{"formula": "Sn4Zn4Te3Se5", "sg": "Cm, #8", "xc": "MACE-MPA-0 (machine-learned potential)", "remark": "doubtful: it includes the strain energy of another functional's geometry", "energy relative to the Cmm2 ordering with 58% unlike pairs [meV per atom]": -12.28}